crystal	space group	method	result
TaNbMoMn	F-43m	r²SCAN	DOS at the Fermi level 0.36 per eV per atom
rubidium dichromate	C2/c, monoclinic	r²SCAN shifted to the HSE06 gap	lowest photon energy with direct absorption coefficient α$_{dir}$ ≥ 1 μm⁻¹ 4.32 eV; calculated blueshift of the absorption onset from the bandgap 0.00 eV; lowest photon energy with direct absorption coefficient α$_{dir}$ ≥ 10 μm⁻¹ 4.38 eV; α at 589 nm (direct transitions only) 0.00 per μm; ideal solar cell efficiency η (thickness L = 0.5 μm, direct absorption) 0.0 %
La$_{3}$MnPt$_{8}$	R3m, rhombohedral	r²SCAN	partial DOS of La 5d states at E$_{F}$ per eV and La atom 0.36; partial DOS of La 4f states at E$_{F}$ per eV and La atom 0.060; partial DOS of Mn 3d states at E$_{F}$ per eV and Mn atom 0.18; partial DOS of Pt 5d states at E$_{F}$ per eV and Pt atom 0.30
NaRh2O4	Pnma	r²SCAN	main component V$_{zz}$ of the EFG tensor at Na -0.21 ×10²¹ V/m²; η of the EFG at Na 0.70; magnitude of e²qQ/h at the Na site 0.521 MHz; highest ν$_{NQR}$(Na) 0.281 MHz